Calculations on Br4CsGaZn [#11] with r2SCAN with spin–orbit coupling yield a valence spin splitting of 0.00 meV, a valence spin splitting coefficient α of 0.00 eV Å, a conduction spin splitting of 0.00 meV and a conduction spin splitting coefficient α of 0.00 eV Å.
Calculations on MgNi7As2 [I4/mmm] with r²SCAN yield an elastic constant (C11) of 218 GPa, an elastic constant (C12) of 122 GPa, an elastic constant (C13) of 141 GPa, an elastic constant (C33) of 207 GPa, an elastic constant (C44) of 80.8 GPa and an elastic constant (C66) of 73.4 GPa.
With r2SCAN+rVV10, we obtain for Mg2TeSe [P3m1] a distance to the next valence band of 0.00 eV.
With r²SCAN, we obtain for AlGa2Nb [#139] a states at the Fermi level per eV per atom of its element (Nb 4d) of 0.46, a states at the Fermi level per eV per atom of its element (Ga 4s) of 0.002, a states at the Fermi level per eV per atom of its element (Ga 4p) of 0.037 and a states at the Fermi level per eV per atom of its element (Al 3p) of 0.011.
With r²SCAN, we obtain for Sr(BrO3)2·H2O [#15] a nearest neighbours (H–O) of 0.97 Å, a nearest neighbours (Br–O) of 1.65 Å and a nearest neighbours (Sr–O) of 2.50 Å.
Calculations on Al11AuMg17 [#8] with r²SCAN yield an energy of formation of -0.07 eV per atom.
With r2SCAN+rVV10 shifted to the HSE06 gap, we obtain for BiKPbSe3 [#11] a refractive index at long wavelengths of 3.27, an electronic permittivity of 10.7, a refractive index at 589 nm of 4.18, a birefringence at long wavelengths of 0.204, a birefringence at 589 nm of 0.625 and an onset of direct absorption at 1 per μm of 1.82 eV.
Calculations on HfMo6Ta [#38] with r²SCAN yield a permittivity at 633 nm (ε1) of -2.2 and a permittivity at 633 nm (ε2) of 26.
Calculations on CGa2NNb4 [#164] with r²SCAN yield an electrons per atom (filled shells, Nb 4d) of 3.9, a band centre from the Fermi level (filled shells, Nb 4d) of -3.10 eV, an electrons per atom (filled shells, Ga 4s) of 1.1, a band centre from the Fermi level (filled shells, Ga 4s) of -6.60 eV, an electrons per atom (filled shells, Ga 4p) of 2.1 and a band centre from the Fermi level (filled shells, Ga 4p) of -3.21 eV.
With r²SCAN, we obtain for AsNbRu [#62] a unscreened plasma energy of free electrons of 1.89 eV, a least unscreened plasma energy over polarisations of 1.53 eV, a lowest plasmon of 22.51 eV, a sunlight absorbed by an opaque piece of 42 %, a daylight through a 10 nm film of 15 % and a width of hyperbolic range of 0.00 eV.
Calculations on Rb3PO4·7H2O [#4] with r²SCAN yield a mean Bader charge (Rb) of 0.89 e, a mean Bader charge (H) of 0.62 e, a mean Bader charge (P) of 3.85 e and a mean Bader charge (O) of -1.39 e.
With HSE06, we obtain for FeO3Sr [#11] a computed least direct gap of 1.93 eV.
Calculations on Cs2IrO4Pd [#38] with r²SCAN yield a net moment of 0.00 μB per atom.
Calculations on Ag2BaF8Ga [#2] with r²SCAN yield an energy above hull of 77 meV/atom, a cohesive energy of 3.98 eV/atom and a density of 5.30 g/cm³.
Calculations on SbSc5Te5 [#12] with r2SCAN+rVV10 yield a shear modulus of 37.9 GPa, a Young's modulus of 93.4 GPa, a Poisson ratio of 0.23, a density of 5.50 g/cm³, a hydrostatic bulk modulus of 57.8 GPa and a universal anisotropy index of 0.81.
Calculations on CeCs2Fe2O6 [#166] with r2SCAN+U shifted to the HSE06 gap yield a refractive index at long wavelengths of 1.96, an electronic permittivity of 3.85, a refractive index at 589 nm of 2.06, a birefringence at long wavelengths of 0.200, a birefringence at 589 nm of 0.246 and an onset of direct absorption at 1 per μm of 2.75 eV.
With r²SCAN, we obtain for ScCu4 [I4/m] a width of hyperbolic range of 0.00 eV and a mean interband ε2 from 800 to 2500 nm of 20.
With r2SCAN+rVV10, we obtain for AuCl3Fr4 [#65] a distance to the next valence band of 1.04 eV.
With r²SCAN, we obtain for Al2Ca3Si2 [#71] a plasma frequency of 2.62 eV, a rms Fermi velocity of 5.17 ×10⁵ m/s, a resistivity times mean free path of 37.6 ×10⁻¹⁶ Ω m², a lowest plasma frequency of 0.96 eV, a highest plasma frequency of 3.22 eV and a resistivity times mean free path along best axis of 22.7 ×10⁻¹⁶ Ω m².
Calculations on C4H4N4O2 [#56] with r2SCAN+rVV10 shifted to the HSE06 gap yield a refractive index at 589 nm (along a) of 1.68, a refractive index at 589 nm (along b) of 1.76 and a refractive index at 589 nm (along c) of 2.42.
Calculations on CoLi2O8W2 [#2] with r2SCAN+U yield a hole mass (at 17° from b) of 3.6 m_e, a hole mass (at 14° from [111]) of 8.8 m_e and a hole mass (at 22° from a) of 19 m_e.
Calculations on C10H11N3O3 [Cc] with r2SCAN+rVV10 yield an electrons per atom (filled shells, C 2p) of 2.7, a band centre from the valence band top (filled shells, C 2p) of -5.14 eV, an electrons per atom (filled shells, H 1s) of 0.6, a band centre from the valence band top (filled shells, H 1s) of -6.18 eV, an electrons per atom (filled shells, O 2p) of 4.6 and a band centre from the valence band top (filled shells, O 2p) of -4.52 eV.
With r²SCAN, we obtain for LaPt2Rh [#166] a permittivity at 633 nm (ε1) of -4.9 and a permittivity at 633 nm (ε2) of 27.
With r²SCAN, we obtain for NiRuCuSi [F-43m] a bulk modulus of 240 GPa.